{"formula": "WNi2", "sg": "Immm", "case": "+2% biaxial strain in the (001) plane", "xc": "optB88-vdW", "DOS within ~0.2 eV of E_F [states/eV per atom]": 0.628, "⟨v_F⟩ [10⁵ m/s]": 4.229}
{"formula": "tetragonal La-Zr-Ga compound LaZr2Ga2", "sg": "I4/mmm", "xc": "rVV10", "DOS within ~0.2 eV of E_F [states/eV per atom]": 1.240}
{"formula": "3R-Ta2CS2", "xc": "vdW-DF3-opt2", "DOS within ~0.2 eV of E_F [states/eV per atom]": 0.278}
{"formula": "AuZn5", "sg": "P-62m", "case": "-1.5% biaxial strain in the (0001) plane, other dimensions held", "xc": "DFT-r2SCAN", "DOS within ~0.2 eV of E_F [states/eV per atom]": 0.166, "strain energy per atom [meV atom⁻¹]": 5.620, "mean in-plane stress (negative in compression) [GPa]": -4.258}
{"formula": "trigonal NbMo2SiC4", "sg": "P3m1", "xc": "DFT-r2SCAN", "DOS within ~0.2 eV of E_F [states/eV per atom]": 0.121}
{"formula": "cubic Pt-In compound PtIn4", "sg": "Pm-3m", "xc": "HISS+SOC", "DOS within ~0.2 eV of E_F [states/eV per atom]": 0.443}
{"formula": "cubic Cu7Te (copper telluride)", "sg": "Fm-3m", "case": "in the unit cell of Pd7Te", "xc": "WC", "DOS within ~0.2 eV of E_F [states/eV per atom]": 0.395}
{"formula": "tetragonal Ag-Cu compound AgCu5", "sg": "P4/mmm", "case": "under 5 GPa pressure", "xc": "rev-vdW-DF2", "DOS within ~0.2 eV of E_F [states/eV per atom]": 0.296}
{"formula": "cubic Re-Ga compound Re3Ga", "sg": "Fm-3m", "xc": "DFT (LDA)", "DOS within ~0.2 eV of E_F [states/eV per atom]": 0.875, "G_VRH [GPa]": 75.15, "polycrystalline Young's modulus (Hill) [GPa]": 209.6, "C11 [GPa]": 377.9, "C12 [GPa]": 307.1, "C44 [GPa]": 123.7}
{"formula": "cubic LaH2", "xc": "HISS", "DOS within ~0.2 eV of E_F [states/eV per atom]": 0.242, "⟨v_F⟩ [10⁵ m/s]": 6.647}
{"formula": "tetragonal Zr-In-Al compound ZrInAl2", "sg": "P4/mmm", "xc": "DFT (LDA)", "DOS within ~0.2 eV of E_F [states/eV per atom]": 0.514}
{"formula": "orthorhombic Cd3S2Se", "sg": "Immm", "xc": "DFT-PBEsol", "DOS within ~0.2 eV of E_F [states/eV per atom]": 0.177}
{"formula": "cubic Ta-W compound Ta3W", "sg": "Fm-3m", "case": "in the unit cell of V3W", "xc": "DFT-HSE06", "DOS within ~0.2 eV of E_F [states/eV per atom]": 0.627, "⟨v_F⟩ [10⁵ m/s]": 9.695}
{"formula": "HgSbP", "sg": "R3m", "case": "on the lattice of HgAsP", "xc": "DFT-PBEsol", "DOS within ~0.2 eV of E_F [states/eV per atom]": 0.321, "⟨v_F⟩ [10⁵ m/s]": 4.692}
{"formula": "MoTa2W3", "sg": "Amm2", "xc": "TPSS", "DOS within ~0.2 eV of E_F [states/eV per atom]": 0.444}
{"formula": "tetragonal LaAgSb (lanthanum silver antimonide)", "sg": "I41md", "xc": "DFT (LDA)", "DOS within ~0.2 eV of E_F [states/eV per atom]": 0.691}
{"formula": "tetragonal Ta-Rh compound Ta4Rh", "sg": "I4/m", "xc": "DFT-r2SCAN", "DOS within ~0.2 eV of E_F [states/eV per atom]": 0.640}
{"formula": "tetragonal Ti-Cu compound TiCu2", "sg": "P4/nmm", "xc": "DFT-PBEsol", "DOS within ~0.2 eV of E_F [states/eV per atom]": 0.503, "G_VRH [GPa]": 60.54, "polycrystalline Young's modulus (Hill) [GPa]": 160.1, "C11 [GPa]": 185.2, "C12 [GPa]": 134.1, "C13 [GPa]": 125.7}
{"formula": "tetragonal ScInBiO2 (scandium indium bismuth oxide)", "sg": "I4mm", "xc": "rMS-RPBEl", "DOS within ~0.2 eV of E_F [states/eV per atom]": 0.220}
{"formula": "NiAs-type TiSe", "case": "ε_biax = +1% in the (11-20) plane", "xc": "rVV10", "DOS within ~0.2 eV of E_F [states/eV per atom]": 0.675, "strain energy per atom [meV atom⁻¹]": 1.991, "mean in-plane stress (negative in compression) [GPa]": 1.930}
{"formula": "rhombohedral Ge3C", "sg": "R-3m", "xc": "GFN1-xTB (tight binding)", "DOS within ~0.2 eV of E_F [states/eV per atom]": 0.091, "G_VRH [GPa]": 31.31, "polycrystalline Young's modulus (Hill) [GPa]": 84.78, "C11 [GPa]": 128.9, "C12 [GPa]": 91.94, "C13 [GPa]": 59.26}
{"formula": "Zr3MnO", "sg": "Pm-3m", "case": "-3% uniaxial strain along [110], other dimensions held", "xc": "DFT-HSE06", "DOS within ~0.2 eV of E_F [states/eV per atom]": 0.514, "spin polarization P close to the Fermi level [%]": -34.71, "largest local spin magnetic moment μ_spin [μ_B]": 4.385, "strain energy per atom [meV atom⁻¹]": 12.13, "uniaxial normal stress (compression negative) [GPa]": -7.575}
{"formula": "monoclinic CoAgTe4 (cobalt silver telluride)", "sg": "P2/m", "xc": "HISS", "DOS within ~0.2 eV of E_F [states/eV per atom]": 0.252}
{"formula": "YbHgSn", "sg": "P63mc", "xc": "r²SCAN+SOC", "remark": "doubtful", "DOS within ~0.2 eV of E_F [states/eV per atom]": 2.927}